Formula & Space group & Functional & Result \\
\hline
U3O8 & Cmmm & r²SCAN+U & bulk modulus 182 GPa \\
ordered LiHf$_{0.5}$Ti$_{0.5}$RhSn & P$\bar{4}$m2 & HSE & calculated least direct gap 1.81 eV; calculated band gap with spin-orbit coupling 1.59 eV; calculated least direct gap with spin-orbit coupling 1.75 eV \\
Ti$_{3}$Bi & Cmcm & r²SCAN & formation energy -0.15 eV/atom \\
Mn$_{3}$Pd$_{4}$Ge & I4/mmm & r²SCAN & mean Bader charge (Mn) 0.83 e; mean Bader charge (Pd) -0.65 e; mean Bader charge (Ge) 0.10 e \\
Zr$_{2}$PdAu & P4/mmm & r²SCAN & states at the Fermi level 0.94 per eV per atom \\
Cs2Po2Se3 & C2/m & r²SCAN+rVV10 & nearest neighbours (Po–Se) 2.84 Å; nearest neighbours (Cs–Se) 3.61 Å \\
ZnIn$_{2}$Cl$_{2}$F$_{2}$ & C2/m & r²SCAN+rVV10 & mean Bader basin volume (Zn) 9.5 Å³; mean Bader basin volume (In) 27.5 Å³; mean Bader basin volume (Cl) 27.9 Å³; mean Bader basin volume (F) 13.0 Å³ \\
Y$_{3}$CuGa$_{12}$ & P4/mmm & r²SCAN & absorption of a small sphere in water (400 to 700 nm) 8.9 μm²/μm³; absorption of a small sphere in water (700 to 1350 nm) 2.7 μm²/μm³ \\
BaMn(AsO$_{4}$)$_{2}$ & C2/m & r²SCAN+U & elastic constant (C44) 43.3 GPa; elastic constant (C55) 42.6 GPa; elastic constant (C66) 45.7 GPa; elastic constant (C15) -17.9 GPa; elastic constant (C25) -15.8 GPa; elastic constant (C35) -18.6 GPa \\
CuCr(NH$_{3}$)$_{4}$O$_{4}$ & C2/c & r²SCAN+U+rVV10 & electrons per atom (filled shells, N 2p) 4.3; band centre from the valence band top (filled shells, N 2p) -5.72 eV; electrons per atom (filled shells, H 1s) 0.4; band centre from the valence band top (filled shells, H 1s) -7.03 eV \\
CrF$_{5}$ & Pbcm & r²SCAN+U+rVV10 shifted to the HSE06 gap & refractive index at long wavelengths 1.76; electronic permittivity 3.10; refractive index at 589 nm 1.81; birefringence at long wavelengths 0.133; birefringence at 589 nm 0.153; Abbe number 21 \\
La$_{3}$Y$_{3}$Al$_{22}$ & Cm & r²SCAN & mean Bader charge (La) 1.18 e; mean Bader charge (Y) 1.53 e; mean Bader charge (Al) -0.37 e \\
Ni$_{9}$GaSb$_{2}$ & P4/mmm & r²SCAN & unscreened plasma energy of free electrons 2.46 eV; least unscreened plasma energy over polarisations 2.01 eV; lowest plasmon 17.13 eV; plasmonic quality −ε1/ε2 at 633 nm 0.59; sunlight absorbed by an opaque piece 36 %; daylight through a 10 nm film 25 % \\
C$_{24}$H$_{44}$N$_{2}$O$_{4}$ & P$\bar{1}$ & r²SCAN+rVV10 & mean Bader charge (C) 0.25 e; mean Bader charge (H) 0.04 e; mean Bader charge (O) -1.25 e; mean Bader charge (N) -1.31 e \\
CsBaTaS$_{4}$ & P2$_{1}$/m & r²SCAN+rVV10 & elastic constant (C44) 7.4 GPa; elastic constant (C55) 10.1 GPa; elastic constant (C66) 4.2 GPa; elastic constant (C15) -11.3 GPa; elastic constant (C25) -1.2 GPa; elastic constant (C35) 0.2 GPa \\
NbVSi & Pnma & r²SCAN & mean Bader basin volume (Nb) 15.0 Å³; mean Bader basin volume (V) 11.2 Å³; mean Bader basin volume (Si) 17.7 Å³ \\
C$_{7}$H$_{7}$LaN$_{2}$O$_{8}$ & P$\bar{1}$ & r²SCAN+rVV10 & mean Bader basin volume (La) 17.5 Å³; mean Bader basin volume (C) 7.6 Å³; mean Bader basin volume (O) 16.1 Å³; mean Bader basin volume (N) 14.1 Å³; mean Bader basin volume (H) 3.7 Å³ \\
LiAg$_{2}$IrF$_{8}$ & P2/m & r²SCAN+rVV10 & hole mass (along b) 7.6 m_e; hole mass (at 8° from [101]) 15 m_e; hole mass (at 11° from [10−1]) 29 m_e \\
CsRb$_{2}$Ga$_{9}$ & I$\bar{4}$m2 & r²SCAN & electron density of states mass 1.1 m_e; effective density of conduction states at 300 K 2.8e+19 per cm³; distance to the next conduction band 0.48 eV; hole mass 0.24 m_e; hole density of states mass 2.3 m_e; effective density of valence states at 300 K 8.9e+19 per cm³ \\
ordered Cs$_{1.5}$K$_{0.5}$TcO$_{4}$ & C2/m & r²SCAN & formation energy -1.86 eV/atom \\
PdCuZn$_{2}$ & Fm$\bar{3}$m & r²SCAN & interband ε2 (3 eV) 4.2; interband ε2 (5 eV) 6.3 \\
Ca$_{3}$IrGe$_{3}$ & Cmcm & r²SCAN & mean interband ε2 from 800 to 2500 nm 13 \\
Cs$_{3}$Bi$_{2}$I$_{6}$Cl$_{3}$ & P$\bar{3}$m1 & r²SCAN+rVV10 & volume 41.7 Å³/atom \\
Ti12Zn3Sn & Pmmm & r²SCAN & magnetic moment 0.00 μB/atom \\